DFT results

formula & symmetry & method & calculated smallest direct gap [eV] & measured \\
\hline
zinc-blende CdSe & F-43m, #216 & MN15 & 2.472 & band gap 1.7 eV (zincblende, 300 K) \\
Pb2TiSiO6 & P4/mmm & TPSSh & 1.623 & - \\